Calculated properties

1. a-InGaZnO4, O atom (neighbours Ga at 1.81 Å (which has 3 O), Zn at 1.99 Å (4 O), In at 2.16 Å (6 O); 1.86 Å from the defect) at an O vacancy (charge +1; the missing O was bonded to 2 Ga and 1 Zn; nearest metals Ga at 1.7 Å, Ga at 1.8 Å, Zn at 2.0 Å, In at 3.7 Å and Zn at 3.8 Å): LAK on r2SCAN geometries (remark: not checked against measurements; a learned potential made the glass; this form is never the stable one in HSE06) isotropic component of the ¹⁷O hyperfine tensor -108 MHz, ¹⁷O hyperfine coupling Axx (smallest-magnitude principal value) -91.0 MHz, ¹⁷O hyperfine coupling Ayy (intermediate-magnitude principal value) -93.0 MHz, largest-magnitude principal component of the oxygen-17 hyperfine interaction -139 MHz